Simulation summary

At the ωB97M-V//ωB97X-D3(BJ) level, gaseous GaCl2(AsH3) (name: (arsine)dichlorogallium) shows a Ga 4s contribution to the orbital from which the electron is removed in vertical ionisation of 36 %, a Cl 3p contribution to the orbital from which the electron is removed in vertical ionisation of 27 %, a Ga 4p contribution to the orbital from which the electron is removed in vertical ionisation of 21 %, an As 4p contribution to the orbital from which the electron is removed in vertical ionisation of 4 %, a fraction of the vertically ionized orbital outside the occupied free-atom shells of 6 % and an RMS radius of the orbital vacated by vertical ionization of 2.1 Å.

According to r2SCAN ΔSCF on r2SCAN+rVV10 geometries, a surface Ru atom (bonded to 9 Ru, and to F of the adsorbate; 1.2 Å below the adsorbate-free surface's top heavy atom; one of 2 alike) beside reacted XeF2 (split into Xe (on Ru) and 2 × F (on Ru)) on 0.25 ML O(hcp)/Ru(0001)-(2×2) (surface concentration Γ = 0.99 nm⁻²) (remark: its lab check passed, but had no case like this; other products may be lower) has a Ru 3d5/2 binding energy (referenced to the Fermi level, calibrated to one measured line) of 280.05 eV, a Ru 3d5/2 binding energy shift relative to the substrate peak of 0.05 eV, a Ru 3d5/2 BE shift from the substrate line (initial-state part only) of 0.13 eV and a core-hole screening contribution to the Ru 3d5/2 BE shift relative to the substrate signal of -0.08 eV.